Computed values

crystal, system, functional, remark, change in the ferromagnetic slab's spin moment on coating [μB per molecule]
bare Ni(111), "ordered monolayer of the phosphonic acid C7H9O3P (R-PO(OH)2 → RPO3H* + ½ H2, R = benzyl), 4.81 molecules per nm², 2 per cell", r2SCAN+rVV10 on rev-vdW-DF2 geometries, not checked against measurements; uncertain by about 0.2 μB, 0.1
pristine Co(0001), "ordered monolayer of the thiol C6H5F9S (R-SH → RS* + ½ H2, R = 1H,1H,2H,2H-perfluorohexyl), 3.81 molecules per nm², 2 per cell", BEEF-vdW on rev-vdW-DF2 geometries, not checked against measurements; uncertain by about 0.2 μB, -0.4